Calculated properties

compound & space group & case & method & magnetization M [μB/atom] \\
\hline
Mn2CaNP(100) & Cmcm & 7.1 Å thin film & r2SCAN & 1.35 \\